Calculations on CdZn3S2Te2 (space group Cmm2) (-1% biaxial strain in the (010) plane) with r2SCAN yield a volume per atom of 25.0 Å^3/atom.